First-principles data

When monoclinic InAlS$_{2}$ [C2] is calculated with GGA-PBEsol, the shortest distance between two atoms is 2.258 Å.
We ran GGA-PBEsol on orthorhombic NbW$_{2}$ (010) [Cmmm] (13.5-Å-thick slab) and found that its surface energy is 3.08 J/m2.